Computed values

compound & symmetry & system & method & Bader charge of the Te atom (defect charge 0) [e] \\
\hline
2H-MoS$_{2}$ & P6$_{3}$/mmc, no. 194 & Te dopant on a S site & r2SCAN+rVV10 & -0.05 \\